{"formula": "Mo₂CdC", "sg": "#160", "case": "in the unit cell of Mo₂GaC", "xc": "GAM", "D(E) averaged from about 0.2 eV below to about 0.2 eV above E_F [states/eV per atom]": 0.674, "average band velocity magnitude at E_F [10⁵ m/s]": 3.489}
{"formula": "CoFe₂Zn", "sg": "#99", "xc": "BLYP", "D(E) averaged from about 0.2 eV below to about 0.2 eV above E_F [states/eV per atom]": 0.977, "average band velocity magnitude at E_F [10⁵ m/s]": 1.923, "spin polarisation in the vicinity of the Fermi level [%]": -51.48, "largest local spin magnetic moment μ_spin [μ_B]": 2.443}
{"formula": "Cd₈GaSi", "sg": "#1", "case": "in the unit cell of In₈GaSi", "xc": "DFT-PBEsol", "D(E) averaged from about 0.2 eV below to about 0.2 eV above E_F [states/eV per atom]": 0.389}
{"formula": "BaYPdNiO5", "sg": "P4mm", "case": "at 5 GPa", "xc": "SOGGA", "D(E) averaged from about 0.2 eV below to about 0.2 eV above E_F [states/eV per atom]": 0.261}
{"formula": "Zr₆W", "sg": "#148", "xc": "optB88-vdW", "D(E) averaged from about 0.2 eV below to about 0.2 eV above E_F [states/eV per atom]": 1.251}
{"formula": "Y₄TiN₅", "sg": "#87", "xc": "BEEF-vdW", "D(E) averaged from about 0.2 eV below to about 0.2 eV above E_F [states/eV per atom]": 0.210}
{"formula": "Zr2CoNiSi2", "sg": "C2/m", "case": "+1.5% uniaxial strain along [100]", "xc": "optB86b-vdW", "D(E) averaged from about 0.2 eV below to about 0.2 eV above E_F [states/eV per atom]": 0.634}
{"formula": "ZrTi₅C₄", "sg": "#156", "xc": "HSE12s", "D(E) averaged from about 0.2 eV below to about 0.2 eV above E_F [states/eV per atom]": 0.224}